{"formula": "O3 on Ir(111) in the presence of preadsorbed acac (3.1 ligands/nm²)", "case": "1.61 nm² cell, acac: acetylacetonate", "xc": "rev-vdW-DF2", "remark": "the layer rearranges into a higher form than its reference, and a lower one may exist; an adsorbed state may be short-lived; it may split as it lands; the layer has a lower arrangement that the search missed; the search may have missed a lower arrangement of the layer", "shortest O-Ir distance (adsorbate O, surface Ir) [angstrom]": 1.99, "largest O-O bond length inside the adsorbate [angstrom]": 1.47}